First-principles data

According to r2SCAN+rVV10, trigonal Hf₆CO₂ (P-31m) has an electronic DOS in a window of about ±0.2 eV centered on the Fermi energy of 0.670 states/eV per atom.

According to HSE, HfZrTa4Mo2C6 (Pm) (+1.5% biaxial strain in the (010) plane, other dimensions held) has an electronic DOS in a window of about ±0.4 eV centered on the Fermi energy of 0.178 states/eV per atom, a strain energy of 11.74 meV per atom and an average in-plane stress (tensile positive) of 9.872 GPa.